Simulation summary

amorphous InGaZnO4, O atom (bonded to 2 In and 2 Zn; 3.19 Å from the defect) at an O vacancy holding one H (charge -1; as H on metal; the missing O was bonded to 2 In and 2 Zn; nearest metals In at 2.0 Å, Zn at 2.0 Å, In at 2.5 Å, Zn at 2.8 Å and Ga at 3.6 Å)
functional: r2SCAN
remark: such values missed their lab check; a learned potential made the glass; it may ionize in a larger cell; metals trap two of the electrons, and in HSE06 such forms are almost never as stable as charge +1
quadrupole coupling C_Q of ¹⁷O: -3.12 MHz
field-gradient asymmetry η: 0.39

amorphous In-Ga-Zn oxide (In:Ga:Zn = 3:1:1), O atom (bonded to 2 In and 2 Zn; 3.37 Å from the defect) at interstitial H (charge +1; as a hydroxyl; nearest metals In at 2.4 Å, In at 2.8 Å, Zn at 2.8 Å, In at 2.8 Å and In at 2.9 Å)
functional: HSE06 on r²SCAN geometries
remark: such values missed their lab check; a learned potential made the glass
quadrupole coupling C_Q of ¹⁷O: -3.48 MHz